DFT results

Formula	System	Functional	Remark	ΔE_ads for the molecularly adsorbed state (negative = stable) [eV]
a-Si3N4 with 4.3 NH2/nm² and 4.3 NH/nm²	Ge2H6 adsorbed, 1.16 nm² cell	optB88-vdW//r²SCAN+rVV10	not checked against measurements; one patch of a glass that a learned potential made; the slab has a lower form	-0.56
non-crystalline SiO2 with 4.1 surface OH groups per square nanometer	MoO2Cl2 adsorbed on a full inhibitor layer of HCOOH (bound by HCOOH + OH* → CHO2* + H2O; 4.1 per nm²), less one molecule per cell,, 1.45 nm² cell	rev-vdW-DF2//r²SCAN+rVV10	not checked against measurements; one patch of a glass that a learned potential made; the slab has a lower form	-0.86